When Al2SSe2 (Cc) (on the lattice of Ga2SSe2) is calculated with DFT-PBEsol (remark: without LO-TO splitting), the highest Γ-point phonon frequency is 483 cm-1.